formula	symmetry	case	functional	CBM effective mass [m_0]
C5FeO5	C2/c	-2.4% biaxial strain in the (100) plane	r2SCAN+D3(BJ)	3.66